Simulation summary

amorphous HfO2 (6.7 OH per nm²) after substitution of Cl for OH at 1.7 per nm², recoil ejection of HfCl from the surface, whole-group outward normal kick of HfCl (shared ligands counted), surface bonds 6 Hf-O + 1 Cl-Hf, Hf depth 3.57 Å below the highest atom, 1.19 nm² cell at 0 K | r2SCAN meta-GGA (remark: a learned potential made the glass) | average Hf-O bond length to the surface before the kick 2.14 Å | r(Cl–Hf) of the bond to the substrate prior to the kick 2.73 Å | intragroup Hf-Cl bond length before the kick 2.69 Å | Σq_Bader of the group before the kick 1.89 e | initial Bader charge of the Hf recoil atom 2.62 e | average Bader charge on the bonded Hf neighbours prior to recoil 2.61 e